Simulation summary

Nb at the Σ11 symmetric tilt grain boundary of bcc Mo with boundary plane (332) and tilt axis [1-10], solute coverage of one atom per 0.93 nm² / GGA-PBEsol (remark: only its sign in r2SCAN was checked against measurements) / Rice-Wang change in the work of separation per solute atom (negative if embrittling) (solute at its most stable site on either fracture surface) -0.02 eV